crystal & symmetry & system & theory & remark & result \\
\hline
CuC3N3H4Br & P-1 & free holes & HSE06 + spin-orbit coupling & The holes are so heavy that they may hop rather than move in bands, which the calculation assumes & Seebeck coefficient at 300 K (doping 1e+18 per cm³) 730 μV/K; Seebeck coefficient at 300 K (doping 1e+19 per cm³) 532 μV/K; Seebeck coefficient at 300 K (doping 1e+20 per cm³) 333 μV/K; Seebeck coefficient at 300 K (doping 1e+21 per cm³) 131 μV/K \\
Ca3Ge2P4 & P2_1/c & conduction electrons & HSE06 + spin-orbit coupling & - & Seebeck coefficient at 300 K (doping 1e+18 per cm³) -519 μV/K; Seebeck coefficient at 300 K (doping 1e+19 per cm³) -322 μV/K; Seebeck coefficient at 300 K (doping 1e+20 per cm³) -145 μV/K; Seebeck coefficient at 300 K (doping 1e+21 per cm³) -37 μV/K \\
Rb2P2S6 & Immm & free holes & r²SCAN + spin-orbit coupling & - & Seebeck coefficient at 300 K (doping 1e+18 per cm³) 629 μV/K; Seebeck coefficient at 300 K (doping 1e+19 per cm³) 430 μV/K; Seebeck coefficient at 300 K (doping 1e+20 per cm³) 234 μV/K; Seebeck coefficient at 300 K (doping 1e+21 per cm³) 56 μV/K \\
Nowotny–Juza lithium zinc arsenide & - & free holes & HSE06 + spin-orbit coupling & - & Seebeck coefficient at 300 K (doping 1e+18 per cm³) 429 μV/K; Seebeck coefficient at 300 K (doping 1e+19 per cm³) 239 μV/K; Seebeck coefficient at 300 K (doping 1e+20 per cm³) 98 μV/K; Seebeck coefficient at 300 K (doping 1e+21 per cm³) 36 μV/K \\
Y3In3HfSe8 & R-3m & electrons & HSE06 + spin-orbit coupling & - & Seebeck coefficient at 300 K (doping 1e+18 per cm³) -483 μV/K; Seebeck coefficient at 300 K (doping 1e+19 per cm³) -287 μV/K; Seebeck coefficient at 300 K (doping 1e+20 per cm³) -112 μV/K; Seebeck coefficient at 300 K (doping 1e+21 per cm³) -20 μV/K \\
tetragonal silver monoxide & - & free holes & HSE06 + spin-orbit coupling & - & Seebeck coefficient at 300 K (doping 1e+18 per cm³) 644 μV/K; Seebeck coefficient at 300 K (doping 1e+19 per cm³) 447 μV/K; Seebeck coefficient at 300 K (doping 1e+20 per cm³) 254 μV/K; Seebeck coefficient at 300 K (doping 1e+21 per cm³) 101 μV/K \\
HgSnS & P2_1/m & free holes & r²SCAN + spin-orbit coupling & The undoped crystal's own electrons and holes change the coefficient by 10 μV/K or more up to 10²⁰ per cm³ at 300 K, up to 10²⁰ at 600 K and up to 10²⁰ at 900 K, and the second set's often at heavier doping and lower temperature too. Those values hang on the overlap, and on giving electrons and holes the same relaxation time. r2SCAN can close a real gap. HSE06 gives these bands no gap & Seebeck coefficient at 300 K (doping 1e+18 per cm³) 50 μV/K; Seebeck coefficient at 300 K (doping 1e+19 per cm³) 53 μV/K; Seebeck coefficient at 300 K (doping 1e+20 per cm³) 63 μV/K; Seebeck coefficient at 300 K (doping 1e+21 per cm³) 19 μV/K \\
Sr2OTe & P4/nmm & conduction electrons & HSE06 + spin-orbit coupling & - & Seebeck coefficient at 300 K (doping 1e+18 per cm³) -382 μV/K; Seebeck coefficient at 300 K (doping 1e+19 per cm³) -193 μV/K; Seebeck coefficient at 300 K (doping 1e+20 per cm³) -59 μV/K \\
churchite-type YPO4·2H2O & - & conduction electrons & HSE06 + spin-orbit coupling & - & Seebeck coefficient at 300 K (doping 1e+18 per cm³) -412 μV/K; Seebeck coefficient at 300 K (doping 1e+19 per cm³) -221 μV/K; Seebeck coefficient at 300 K (doping 1e+20 per cm³) -73 μV/K; Seebeck coefficient at 300 K (doping 1e+21 per cm³) -17 μV/K \\
SrYCuTeS2 & Cmcm & conduction electrons & HSE06 + spin-orbit coupling & - & Seebeck coefficient at 300 K (doping 1e+18 per cm³) -465 μV/K; Seebeck coefficient at 300 K (doping 1e+19 per cm³) -270 μV/K; Seebeck coefficient at 300 K (doping 1e+20 per cm³) -101 μV/K; Seebeck coefficient at 300 K (doping 1e+21 per cm³) -24 μV/K \\
hafnium orthosilicate (HfSiO4) & I4_1/amd & free holes & HSE06 + spin-orbit coupling & - & Seebeck coefficient at 300 K (doping 1e+18 per cm³) 636 μV/K; Seebeck coefficient at 300 K (doping 1e+19 per cm³) 438 μV/K; Seebeck coefficient at 300 K (doping 1e+20 per cm³) 244 μV/K; Seebeck coefficient at 300 K (doping 1e+21 per cm³) 100 μV/K \\
Sr2ScSbO6 & P2_1/c & free holes & r²SCAN + spin-orbit coupling & - & Seebeck coefficient at 300 K (doping 1e+18 per cm³) 752 μV/K; Seebeck coefficient at 300 K (doping 1e+19 per cm³) 554 μV/K; Seebeck coefficient at 300 K (doping 1e+20 per cm³) 356 μV/K; Seebeck coefficient at 300 K (doping 1e+21 per cm³) 165 μV/K \\
CaNb2F12 & C2 & electrons & HSE06 + spin-orbit coupling & The electrons are so heavy that they may hop rather than move in bands, which the calculation assumes & Seebeck coefficient at 300 K (doping 1e+18 per cm³) -790 μV/K; Seebeck coefficient at 300 K (doping 1e+19 per cm³) -592 μV/K; Seebeck coefficient at 300 K (doping 1e+20 per cm³) -393 μV/K; Seebeck coefficient at 300 K (doping 1e+21 per cm³) -192 μV/K \\
InAlTeO6 & P-31c & conduction electrons & r²SCAN + spin-orbit coupling & - & Seebeck coefficient at 300 K (doping 1e+18 per cm³) -341 μV/K; Seebeck coefficient at 300 K (doping 1e+19 per cm³) -158 μV/K; Seebeck coefficient at 300 K (doping 1e+20 per cm³) -43 μV/K \\
CaGa4O7 & C2/c & free holes & HSE06 + spin-orbit coupling & - & Seebeck coefficient at 300 K (doping 1e+18 per cm³) 686 μV/K; Seebeck coefficient at 300 K (doping 1e+19 per cm³) 488 μV/K; Seebeck coefficient at 300 K (doping 1e+20 per cm³) 289 μV/K; Seebeck coefficient at 300 K (doping 1e+21 per cm³) 82 μV/K \\
yttrium(III) chloride (YCl3) & C2/m & free holes & HSE06 + spin-orbit coupling & - & Seebeck coefficient at 300 K (doping 1e+18 per cm³) 603 μV/K; Seebeck coefficient at 300 K (doping 1e+19 per cm³) 406 μV/K; Seebeck coefficient at 300 K (doping 1e+20 per cm³) 216 μV/K; Seebeck coefficient at 300 K (doping 1e+21 per cm³) 76 μV/K \\
Rb2Au3Tl & Pmma & conduction electrons & HSE06 + spin-orbit coupling & - & Seebeck coefficient at 300 K (doping 1e+18 per cm³) -4 μV/K; Seebeck coefficient at 300 K (doping 1e+19 per cm³) -4 μV/K; Seebeck coefficient at 300 K (doping 1e+20 per cm³) -5 μV/K; Seebeck coefficient at 300 K (doping 1e+21 per cm³) -21 μV/K \\
thenardite-type silver(I) sulfate & - & free holes & HSE06 + spin-orbit coupling & - & Seebeck coefficient at 300 K (doping 1e+18 per cm³) 678 μV/K; Seebeck coefficient at 300 K (doping 1e+19 per cm³) 481 μV/K; Seebeck coefficient at 300 K (doping 1e+20 per cm³) 289 μV/K; Seebeck coefficient at 300 K (doping 1e+21 per cm³) 121 μV/K \\
La2Ti2O5S2 & I4/mmm & conduction electrons & r²SCAN + spin-orbit coupling & The undoped crystal's own electrons and holes change the coefficient by 10 μV/K or more up to 10¹⁸ per cm³ at 900 K, and the second set's often at heavier doping and lower temperature too. Those values hang on the gap, and on giving electrons and holes the same relaxation time. r2SCAN usually makes a gap too narrow. HSE06 gives these bands a gap of 1.98 eV & Seebeck coefficient at 300 K (doping 1e+18 per cm³) -568 μV/K; Seebeck coefficient at 300 K (doping 1e+19 per cm³) -370 μV/K; Seebeck coefficient at 300 K (doping 1e+20 per cm³) -178 μV/K; Seebeck coefficient at 300 K (doping 1e+21 per cm³) -32 μV/K \\
Li16Ta2ON8 & R-3 & holes & HSE06 + spin-orbit coupling & - & Seebeck coefficient at 300 K (doping 1e+18 per cm³) 761 μV/K; Seebeck coefficient at 300 K (doping 1e+19 per cm³) 563 μV/K; Seebeck coefficient at 300 K (doping 1e+20 per cm³) 365 μV/K; Seebeck coefficient at 300 K (doping 1e+21 per cm³) 171 μV/K \\
CuInTeS & Cc & conduction electrons & r²SCAN + spin-orbit coupling & The undoped crystal's own electrons and holes change the coefficient by 10 μV/K or more up to 10¹⁸ per cm³ at 600 K and up to 10¹⁸ at 900 K, and the second set's often at heavier doping and lower temperature too. Those values hang on the gap, and on giving electrons and holes the same relaxation time. r2SCAN usually makes a gap too narrow. HSE06 gives these bands a gap of 1.00 eV & Seebeck coefficient at 300 K (doping 1e+18 per cm³) -194 μV/K; Seebeck coefficient at 300 K (doping 1e+19 per cm³) -65 μV/K; Seebeck coefficient at 300 K (doping 1e+20 per cm³) -33 μV/K \\
beta-silver(I) molybdate & - & conduction electrons & r²SCAN + spin-orbit coupling & - & Seebeck coefficient at 300 K (doping 1e+18 per cm³) -479 μV/K; Seebeck coefficient at 300 K (doping 1e+19 per cm³) -284 μV/K; Seebeck coefficient at 300 K (doping 1e+20 per cm³) -115 μV/K; Seebeck coefficient at 300 K (doping 1e+21 per cm³) -69 μV/K \\
strontium dialuminate (SrAl4O7) & Pmn2_1 & free holes & r²SCAN + spin-orbit coupling & The holes are so heavy that they may hop rather than move in bands, which the calculation assumes & Seebeck coefficient at 300 K (doping 1e+18 per cm³) 741 μV/K; Seebeck coefficient at 300 K (doping 1e+19 per cm³) 542 μV/K; Seebeck coefficient at 300 K (doping 1e+20 per cm³) 344 μV/K; Seebeck coefficient at 300 K (doping 1e+21 per cm³) 152 μV/K \\
Ba2CaS3 & P-3m1 & conduction electrons & r²SCAN + spin-orbit coupling & - & Seebeck coefficient at 300 K (doping 1e+18 per cm³) -504 μV/K; Seebeck coefficient at 300 K (doping 1e+19 per cm³) -308 μV/K; Seebeck coefficient at 300 K (doping 1e+20 per cm³) -131 μV/K; Seebeck coefficient at 300 K (doping 1e+21 per cm³) -33 μV/K \\